Within PBEsol, a V_{Zn} (q = 0) center (site 4 of 5) in tetragonal AlSr₂Zn₇ [P4̄m2] (30-atom supercell, elemental reference states) (remark: doubtful: it relaxed to a cell whose proportions differ from the given one's by over 8%) is found to have a formation energy of 1.07 eV.

Within SevenNet-0 (machine-learned potential), an Y_{Ag} (q = 0) center in trigonal AgS₂Y [P3m1] (36-atom supercell, elemental reference states) is found to have a formation energy of -3.12 eV.

A V_{Te} (q = 0) center in a sheet of S₄TeZr (36-atom supercell, elemental reference states) was studied in TM (remark: doubtful: it includes the strain energy of another functional's geometry), where its formation energy equals 3.32 eV.

Within PBEsol, a V_{As} (q = 0) center in monoclinic Al₂AsGaP₂ [Cm] (36-atom supercell, elemental reference states) is found to have a formation energy of 3.66 eV.

Within HSE06, a V_{S} (q = 0) center (site 2 of 3) in rhombohedral HfS₇SeSn₃ [R3m] (24-atom supercell, elemental reference states) (remark: doubtful: it includes the strain energy of another functional's geometry) is found to have a formation energy of 1.34 eV.

Within MS0, a Fᵢ (q = 0) center in orthorhombic O₅RuW [Pmma] (28-atom supercell, elemental reference states) (remark: doubtful: it includes the strain energy of another functional's geometry) is found to have a formation energy of 0.02 eV.

A Hᵢ (q = 0) center in trigonal zinc monoxide (ZnO) [P3m1] (30-site supercell, μ_O at the O-rich limit) was studied in r2SCAN, where its formation energy equals 1.58 eV.

Within r2SCAN, a Pt_{Ge} (q = 0) center in monoclinic GeNiPt₅Si₂ [C2] (36-atom supercell, elemental reference states) (remark: doubtful) is found to have a formation energy of 1.83 eV.

An Al_{In} (q = 0) center in tetragonal AlAs₄Ga₂In [I4̄] (32-atom supercell, elemental reference states) was studied in r²SCAN+D3(BJ)-ATM, where its formation energy equals -0.43 eV.

A V_{Cu} (q = 0) center in monoclinic cupric chromate (CuCrO₄) [C2/c] (36-atom supercell, elemental reference states) was studied in r2SCAN (remark: doubtful: it includes the strain energy of another functional's geometry), where its formation energy equals 3.12 eV.

Within LDA, a V_{Y} (q = 0) center in rhombohedral Ni₄Sc₃Y [R3̄m] (32-atom supercell, elemental reference states) (remark: doubtful: it includes the strain energy of another functional's geometry) is found to have a formation energy of 3.59 eV.

Within PET-OMat-S (machine-learned potential), a V_{Ni} (q = 0) center (next to 3 Au, 3 Bi, 2 In and 6 Ni) in trigonal AuBiInNi₃ [P3m1] (36-atom supercell, elemental reference states) is found to have a formation energy of -0.73 eV.